titanium nitride (TiN) (Fm-3m), (1 1 1) face, N atom 1.12 Å below the topmost atom on the Ti-terminated side of a relaxed 17.1 Å thick (1×1) slab, other side N-terminated, cleaved between planes 1.22 Å apart
functional: r2SCAN
remark: r2SCAN probably overstates the clean faces' magnetism
outward displacement from the ideal bulk position: 0.02 Å
in-plane displacement from the bulk position: 0.00 Å
QTAIM atomic charge: -1.93 e
closest N-Ti contact: 2.058 Å
atomic moment μat: 0.01 Bohr magnetons

single CH4 molecule on freestanding graphene with a pore formed by removing one six-carbon ring and substituting N for the 6 edge atoms
functional: rev-vdW-DF2 on r2SCAN+rVV10 geometries
remark: r2SCAN+rVV10 missed its lab check on the few such cases measured; the molecule can also react with the sheet
physisorption binding energy Eb (negative for a bound state): -0.175 eV